Computed values

Ca2Pb(100) surface [#62], d_slab = 7.4 Å
functional: DFT (PBEsol)
mean distance to the nearest neighbour: 3.191 Å
distance between the film's outermost nuclei: 6.645 Å
shortest distance between two atoms: 3.061 Å

MnFe2PtNi12 [I4/mmm], neutral Fe vacancy, 32-atom cell, from the pure elements
functional: r2SCAN meta-GGA
defect formation energy: 2.24 eV

WMo3Cu2Al10 [#65], neutral Cu-on-Mo antisite (Cu_{Mo}) (next to 12 Al), 32-atom simulation cell, with respect to the elemental phases
functional: HSE06 hybrid DFT
remark: doubtful: it includes the strain energy of another functional's geometry
defect formation energy: 1.92 eV

B3 AlSb, vanadium on the Al site, site fraction 1/16
functional: DFT-LDA
net spin moment of the cell: 2 μB
largest spin moment on one atom: 1.906 μB

Mn4PSbAs2 [#8]
functional: r2SCAN meta-GGA
remark: doubtful: this method may have relaxed the cell to another structure than the given one
density of states within about 0.4 eV of the Fermi level: 0.433 states/eV per atom
spin polarisation near the Fermi level: 6.89 %
largest spin moment on one atom: 3.878 μB
energy of mixing from Mn4PAs3 and Mn4PSb3 in the Pm structure: 21.56 meV/atom

NiIn6Bi2 [P-62m], (10-10) surface, 13.8 Å film
functional: r2SCAN+rVV10
density of states within about 0.2 eV of the Fermi level: 0.445 states/eV per atom

CsKIn2I4 [#10], neutral In monovacancy (V_{In}) (site 1 of 2), supercell of 32 atoms
functional: DD-RSH-CAM
remark: doubtful: the k-mesh, or the interpolation on it, may be too coarse
calculated widest gap near the Fermi level: 2.973 eV

In2Al3P4Sb(11-20) surface [#160], d_slab = 4.1 Å
functional: HSE06 hybrid DFT
ionization energy: 6.04 eV